DFT results

Within r2SCAN+rVV10, InPd3As3 in Pca21, #29 is found to have a density ρ of 8.74 g/cm³, a signed distance to the hull of all other phases (positive above) of 62 meV per atom, a cohesive energy of 3.98 eV atom⁻¹ and a density of states at the Fermi level of 0.30 per eV per atom.